Calculated properties

| compound | functional | result |
|---|---|---|
| AlSb0.5625As0.4375/InP0.125As0.875 heterojunction, pseudomorphic on In0.5Al0.5As(001) | HSE06+SOC | conduction-band edge of InP0.125As0.875 above that of AlSb0.5625As0.4375 -0.998 eV; valence-band edge of AlSb0.5625As0.4375 above that of InP0.125As0.875 -0.0180 eV; calculated band gap Eg of AlSb0.5625As0.4375 1.46 eV; calculated band gap Eg of InP0.125As0.875 0.448 eV |
| Ge/Ge0.9375Si0.0625 heterojunction, pseudomorphic on Si(001) | HSE06+SOC | conduction-band edge of Ge0.9375Si0.0625 above that of Ge -0.0334 eV; valence-band edge of Ge above that of Ge0.9375Si0.0625 0.0769 eV; calculated band gap Eg of Ge 0.455 eV; calculated band gap Eg of Ge0.9375Si0.0625 0.498 eV |